Simulation summary

- NiRuTa2 (P4/mmm): PBEsol (remark: without LO-TO splitting) top zone-centre optical mode 226 cm-1
- Au3Pt2 (R-3m), (0001) in-plane biaxial strain of +2%, no out-of-plane cell relaxation: r²SCAN (remark: without LO-TO splitting) top zone-centre optical mode 148 cm-1
- BaAsH (P21/m): PBEsol+D3 (remark: without LO-TO splitting) top zone-centre optical mode 1825 cm-1
- Zn2Au2YSr (P-3m1): PBEsol (remark: without LO-TO splitting) top zone-centre optical mode 180 cm-1